Simulation summary

Sc2AlGaO6 in R3 by HSE06 (remark: doubtful: it includes the strain energy of another functional's geometry) → E$_{mix}$ (ref. Sc$_3$GaO$_6$ and Al$_3$GaO$_6$, both R3) 18.25 meV atom⁻¹